Calculated properties

As4 S8 Si1 (space group F4̄3m), at 1 GPa
functional: r2SCAN
total (electronic + ionic) dielectric constant: 26.4

Be1 Hg3 S4 (space group P4̄3m)
functional: PBEsol
remark: doubtful
total (electronic + ionic) dielectric constant: 18.3

K1 Lu1 Po2 (space group P6₃/mmc)
functional: r2SCAN
total (electronic + ionic) dielectric constant: 13.2

CuBS2 (space group I-42d)
functional: PBEsol
total (electronic + ionic) dielectric constant: 9.7

ordered Na₀.₅Li₀.₅O (space group P6̄m2)
functional: PBEsol
remark: doubtful: two programs disagree under PBEsol
total (electronic + ionic) dielectric constant: 27.0

F3 Na3 O3 W1 (space group R3), -1.2% uniaxial strain along [0001]
functional: PBEsol
total (electronic + ionic) dielectric constant: 6.5

ordered MgS₀.₂Se₀.₈ (space group I4/mmm), +1.5% biaxial strain in the (001) plane
functional: PBEsol
total (electronic + ionic) dielectric constant: 22.0

Ac1 H1 Li1 Sb1 (space group P3m1)
functional: PBEsol
remark: doubtful
total (electronic + ionic) dielectric constant: 29.8

lithium metasilicate (space group Cc)
functional: PBEsol
total (electronic + ionic) dielectric constant: 6.1
experimental value: Li2SiO3 (Cmc21): static permittivity = 6.7 (1 kHz to 10 MHz)

hexagonal InGaO3 (space group P63/mmc)
functional: r2SCAN+D4
remark: doubtful: the differences between the cells may be largely numerical noise or rounding
total (electronic + ionic) dielectric constant: 11.6

Al1 C1 N1 Si1 (space group P3m1)
functional: LDA
total (electronic + ionic) dielectric constant: 9.9

Mg2C3 (space group Pnnm)
functional: PBEsol
total (electronic + ionic) dielectric constant: 10.7

Tl3VSe4 (space group I-43m), +4.5% biaxial strain in the (111) plane
functional: r2SCAN
total (electronic + ionic) dielectric constant: 24.4

Ba1 Bi2 S5 Sr1 (space group Cm), +2.4% shear strain between [100] and [010]
functional: PBEsol
total (electronic + ionic) dielectric constant: 38.2

Ba2HfZrSi2O10 (space group P-1)
functional: r2SCAN
total (electronic + ionic) dielectric constant: 14.7

Hf1 Nb2 O7 (space group Pa3̄)
functional: PBEsol
total (electronic + ionic) dielectric constant: 10.9

NaCaP (space group F-43m)
functional: PBEsol
total (electronic + ionic) dielectric constant: 10.3

rhombohedral aluminium carbide, +3.38% shear strain between [1-100] and [0001]
functional: r2SCAN
total (electronic + ionic) dielectric constant: 16.1

2H-silicon carbide, +6.75% shear strain between [11-20] and [1-100]
functional: r2SCAN
total (electronic + ionic) dielectric constant: 10.1
experimental value: unstrained SiC (phase not stated): static permittivity = 9.7 (substrate material)

ordered Na₁.₅Li₀.₅BeS₂ (space group Cm)
functional: r2SCAN
total (electronic + ionic) dielectric constant: 11.8

NiAs-type barium monoxide, +2.4% uniaxial strain along [1-100], other dimensions held
functional: PBEsol
total (electronic + ionic) dielectric constant: 30.5
experimental value: unstrained BaO (Fm-3m): static permittivity = 32.8

alpha-SrSiO3 (space group C2/c), +3.6% biaxial strain in the (001) plane
functional: PBEsol
total (electronic + ionic) dielectric constant: 8.6
experimental value: unstrained SrSiO3 (C2/c): static permittivity = 7 (approximate value)

As1 Be1 P1 Sn1 (space group I2₁2₁2₁)
functional: PBEsol
remark: doubtful
total (electronic + ionic) dielectric constant: 14.3

Cd2 Cs1 K1 O1 Se2 (space group Cm)
functional: PBEsol
total (electronic + ionic) dielectric constant: 12.0

lutetium niobate (space group P2/c)
functional: r2SCAN+D3(BJ)-ATM
total (electronic + ionic) dielectric constant: 17.5
experimental value: LuNbO4 (C2/c): static permittivity = 17.4 (ceramic, microwave frequency (GHz))

Al5P4As (space group I-4)
functional: PBEsol
total (electronic + ionic) dielectric constant: 10.7

Ag2 Mg1 S4 Si1 (space group I4̄2m)
functional: LDA
total (electronic + ionic) dielectric constant: 8.5

As1 Ba2 Lu1 O6 (space group Fm3̄m)
functional: PBEsol
total (electronic + ionic) dielectric constant: 20.5

Ba1 Cd2 F6 (space group Immm)
functional: r2SCAN
total (electronic + ionic) dielectric constant: 9.5

In2SnSe5 (space group P1)
functional: PBEsol
remark: doubtful
total (electronic + ionic) dielectric constant: 13.2

BiTlF6 (space group R-3), +1.2% biaxial strain in the (10-10) plane
functional: r2SCAN
total (electronic + ionic) dielectric constant: 10.8

BaSrBiTaO6 (space group R3)
functional: r2SCAN+D3(BJ)-ATM
total (electronic + ionic) dielectric constant: 67.9